CeCu2Sn2 (space group P4/nmm) by DFT-r2SCAN -> formation energy per atom -0.4 eV atom⁻¹
triclinic Pb27AuTi2O33 (lead gold titanium oxide) (space group No. 1) by r2SCAN+rVV10 -> formation energy per atom -1.4 eV atom⁻¹
CsOsRe2Se4Cl3 (space group Cc), As on Se's site by the study of a defect (r2SCAN+rVV10, along one configuration coordinate) -> total Huang-Rhys (HR) factor of the defect centre 17.2, width of the acceptor-related luminescence band at room temperature 0.35 eV
ScIn3S6 (space group I41/amd) by DFT-r2SCAN -> calculated smallest direct band-gap energy Eg,dir 1.33 eV
triclinic CsSnTeSe2 (space group No. 2) by DFT-HSE06 -> calculated E_gap 1.4 eV
rhombohedral Ca-Al compound Ca5Al9 (space group No. 166) by DFT-r2SCAN -> volume 22 Å^3/atom
tetragonal Ag2HgSnTe4 (silver mercury tin telluride) (space group No. 82), (105) facet by r2SCAN+rVV10 (remark: perhaps lowered by a distortion) -> surface formation energy 0.4 J m-2
NbWB2 (space group Amm2) by RPA on RPBE's orbitals, for r2SCAN's lowest face -> surface energy γ (RPA) 3.11 J m-2
BiAlTeO6 (space group P-31c), (11-24) surface by r2SCAN+rVV10 -> surface formation energy 1.2 J m-2
tetragonal Pt5TlSi (platinum thallium silicide) (space group No. 123) by DFT-r2SCAN -> formation energy per atom -0.4 eV atom⁻¹
orthorhombic ScSi3 (scandium silicide) (space group No. 63) by DFT-r2SCAN -> mean energy for a set of vacant lattice sites 1.71 eV
triclinic Pb7Zr8GeO24 (space group No. 1) by DFT-PBEsol -> calculated E_gap 2.6 eV